r²SCAN gives Y3Pd2Ge3 (Cmcm) an imaginary part of the dielectric constant due to interband transitions at 0.5 eV of 25, an imaginary part of the dielectric constant due to interband transitions at 0.75 eV of 37, an imaginary part of the dielectric constant due to interband transitions at 1 eV of 30, an imaginary part of the dielectric constant due to interband transitions at 1.25 eV of 21, an imaginary part of the dielectric constant due to interband transitions at 1.5 eV of 19 and an imaginary part of the dielectric constant due to interband transitions at 2 eV of 16.
r²SCAN gives Mg5NiCu4 (P4/mmm) an imaginary part of the dielectric constant due to interband transitions at 0.5 eV of 57, an imaginary part of the dielectric constant due to interband transitions at 0.75 eV of 34, an imaginary part of the dielectric constant due to interband transitions at 1 eV of 20, an imaginary part of the dielectric constant due to interband transitions at 1.25 eV of 15, an imaginary part of the dielectric constant due to interband transitions at 1.5 eV of 15 and an imaginary part of the dielectric constant due to interband transitions at 2 eV of 19.
r²SCAN gives ScZnIn2 (Ama2) an imaginary part of the dielectric constant due to interband transitions at 3 eV of 16 and an imaginary part of the dielectric constant due to interband transitions at 5 eV of 7.0.
r²SCAN predicts that TbMgCo4 (F-43m) has an imaginary part of the dielectric constant due to interband transitions at 0.5 eV of 56, an imaginary part of the dielectric constant due to interband transitions at 0.75 eV of 55, an imaginary part of the dielectric constant due to interband transitions at 1 eV of 53, an imaginary part of the dielectric constant due to interband transitions at 1.25 eV of 41, an imaginary part of the dielectric constant due to interband transitions at 1.5 eV of 33 and an imaginary part of the dielectric constant due to interband transitions at 2 eV of 19.
r²SCAN gives LaScAg2 (P4/mmm) an imaginary part of the dielectric constant due to interband transitions at 3 eV of 8.2 and an imaginary part of the dielectric constant due to interband transitions at 5 eV of 5.5.
r²SCAN predicts that Zr3RhPt2Zn2Al (Amm2) has an imaginary part of the dielectric constant due to interband transitions at 3 eV of 15 and an imaginary part of the dielectric constant due to interband transitions at 5 eV of 9.5.
r²SCAN gives Sr3In2Ge4 (C2/m) an imaginary part of the dielectric constant due to interband transitions at 3 eV of 21 and an imaginary part of the dielectric constant due to interband transitions at 5 eV of 6.3.
r²SCAN gives Nb4AuC2Se (P-6m2) an imaginary part of the dielectric constant due to interband transitions at 0.5 eV of 47, an imaginary part of the dielectric constant due to interband transitions at 0.75 eV of 70, an imaginary part of the dielectric constant due to interband transitions at 1 eV of 60, an imaginary part of the dielectric constant due to interband transitions at 1.25 eV of 43, an imaginary part of the dielectric constant due to interband transitions at 1.5 eV of 31 and an imaginary part of the dielectric constant due to interband transitions at 2 eV of 19.
r²SCAN predicts that PuH2 (plutonium dihydride) (Fm-3m) has an imaginary part of the dielectric constant due to interband transitions at 3 eV of 6.7 and an imaginary part of the dielectric constant due to interband transitions at 5 eV of 4.7.
r²SCAN predicts that Y4Ni2AlGe4 (C2/m) has an imaginary part of the dielectric constant due to interband transitions at 3 eV of 14 and an imaginary part of the dielectric constant due to interband transitions at 5 eV of 8.8.
r²SCAN gives YScAu6 (C2/m) an imaginary part of the dielectric constant due to interband transitions at 0.5 eV of 68, an imaginary part of the dielectric constant due to interband transitions at 0.75 eV of 45, an imaginary part of the dielectric constant due to interband transitions at 1 eV of 33, an imaginary part of the dielectric constant due to interband transitions at 1.25 eV of 22, an imaginary part of the dielectric constant due to interband transitions at 1.5 eV of 11 and an imaginary part of the dielectric constant due to interband transitions at 2 eV of 10.
r²SCAN predicts that La3Ag4In2 (C2/m) has an imaginary part of the dielectric constant due to interband transitions at 0.5 eV of 69, an imaginary part of the dielectric constant due to interband transitions at 0.75 eV of 52, an imaginary part of the dielectric constant due to interband transitions at 1 eV of 35, an imaginary part of the dielectric constant due to interband transitions at 1.25 eV of 26, an imaginary part of the dielectric constant due to interband transitions at 1.5 eV of 22 and an imaginary part of the dielectric constant due to interband transitions at 2 eV of 13.